Calculated properties

Q: What does r2SCAN+rVV10 give for the (110) surface of cesium tetrachloroplatinate (P4/mmm, #123) (outermost layer a half-occupied layer of Cs, subsurface Cl, from the bulk band edges)?
A: The EA is 2.12 eV.

Q: What does r2SCAN with HSE06 band edges give for the Ge_P defect in Cu4SnP10 (R3m, #160) (9b site (0.17, 0.83, 0.33))?
A: The E(-/0) - E_VBM is 0.19 eV and the E_CBM - E(-/0) is 0.85 eV.

Q: What does r2SCAN with HSE06 band edges give for the C_O defect in calcium tetraborate (Pmn21, #31) (4b position, fractional coordinates 0.23, 0.86, 0.66, optimal growth conditions for forming the defect) (remark: further charges may be stable)?
A: The defect formation energy at mid-gap is 2.57 eV.

Q: What does r2SCAN with HSE06 band edges give for the H_i defect in Sr2TaN3 (C2/c, #15) (in the growth limit that most favours this defect)?
A: The defect formation energy at mid-gap is 0.64 eV.

Q: What does HSE06 hybrid DFT give for the (10-10) surface of La3NiInS7 (P63) (ending in half a plane of Ni over S, from the bulk band edges)?
A: The E_vac − E_VBM is 6.28 eV.

Q: What does r2SCAN with HSE06 band edges give for the Cl_O defect in calcium metasilicate-walstromite (2i, frac. coords. 0.41 0.38 0.41, growth conditions minimizing the defect's E_form)?
A: The formation energy (charge +1, Fermi level at VBM) is -1.48 eV, the formation energy (charge 0, Fermi level at VBM) is 3.61 eV and the formation energy (charge -1, Fermi level at VBM) is 7.93 eV.

Q: What does r2SCAN with HSE06 band edges give for the V_Se defect in defect chalcopyrite HgAl2Se4?
A: The full width at half maximum of the emission band at 300 K for hole capture at charge -1 is 0.38 eV.

Task: estimate the r2SCAN on a learned potential's paths result for migration of the O vacancy in T′-lanthanum cuprate (ion charge: -2, path: the easiest).
Answer: migration energy 0.79 eV